{"compound": "Zn4Se3", "space_group": "#166", "method": "r²SCAN+D3(BJ)", "density of states within about 0.2 eV of the Fermi level [states/eV per atom]": 0.358}
{"compound": "RhSn", "space_group": "#12", "method": "r2SCAN", "density of states within about 0.2 eV of the Fermi level [states/eV per atom]": 0.243, "mean Fermi velocity [10⁵ m/s]": 4.852, "energy relative to the P213 structure [meV/atom]": 55.50}
{"compound": "MgFeRh4Al2", "space_group": "#123", "method": "optB88-vdW", "density of states within about 0.2 eV of the Fermi level [states/eV per atom]": 0.215, "spin polarisation near the Fermi level [%]": 13.04, "largest spin moment on one atom [μB]": 3.116}
{"compound": "RbCuCoTe2", "space_group": "I-4m2", "method": "WC", "density of states within about 0.2 eV of the Fermi level [states/eV per atom]": 0.972, "spin polarisation near the Fermi level [%]": -57.95, "largest spin moment on one atom [μB]": 1.775}
{"compound": "Lu2IrCo", "space_group": "P4/mmm", "system": "at 5 GPa", "method": "vdW-DF-cx", "remark": "doubtful: the k-mesh, or the interpolation on it, may be too coarse", "density of states within about 0.2 eV of the Fermi level [states/eV per atom]": 0.424}
{"compound": "CaLaNi4As4", "space_group": "#123", "method": "HSE12", "density of states within about 0.2 eV of the Fermi level [states/eV per atom]": 0.277, "shear modulus (Hill average) [GPa]": 59.47, "Young's modulus (Hill average) [GPa]": 151.7, "elastic constant C11 [GPa]": 210.4, "elastic constant C12 [GPa]": 47.07, "elastic constant C13 [GPa]": 78.49}
{"compound": "ScIr2In", "space_group": "#225", "method": "HSEsol", "density of states within about 0.2 eV of the Fermi level [states/eV per atom]": 0.088}
{"compound": "L12 Pt3In", "system": "+1.6% uniaxial strain along [110]", "method": "r2SCAN", "density of states within about 0.2 eV of the Fermi level [states/eV per atom]": 0.723, "mean Fermi velocity [10⁵ m/s]": 4.144, "energy relative to the unstrained cell [meV/atom]": 2.319, "uniaxial stress, positive in tension [GPa]": 2.724}